First-principles data

r²SCAN predicts that CuSiTa (No. 139) has a rigidity modulus of 107 GPa and an E of 275 GPa.
r2SCAN+U gives AlO₄W (No. 12) a rigidity modulus of 153 GPa and an E of 385 GPa.
r2SCAN+rVV10 gives Bi₃Sr₄ (No. 220) a rigidity modulus of 17 GPa and an E of 43 GPa.
r2SCAN+rVV10 gives AgHgInS₃ (No. 20) a rigidity modulus of 14 GPa and an E of 38 GPa.
r²SCAN predicts that kagome Fe₃Sn₂ has a rigidity modulus of 43 GPa and an E of 110 GPa.
r2SCAN+U predicts that MnAl2GeO6 (R3) has a rigidity modulus of 115 GPa and an E of 294 GPa.
r²SCAN predicts that Ba₅Bi₆O₁₈ (No. 1) has a rigidity modulus of 52 GPa and an E of 131 GPa.
r2SCAN+rVV10 predicts that N₂O₆Zn (No. 148) has a rigidity modulus of 16 GPa and an E of 42 GPa.
r2SCAN+rVV10 gives Cs8AuTl6In5 (P63/m) a rigidity modulus of 8 GPa and an E of 20 GPa.
r²SCAN gives ordered Hf₀.₅Zr₀.₅O₂ (No. 115) a rigidity modulus of 63 GPa and an E of 171 GPa.
r2SCAN+rVV10 predicts that Mg4MnTe4S (I-4) has a rigidity modulus of 14 GPa and an E of 38 GPa.
r²SCAN predicts that Ga₂O₆RhSc (No. 8) has a rigidity modulus of 68 GPa and an E of 179 GPa.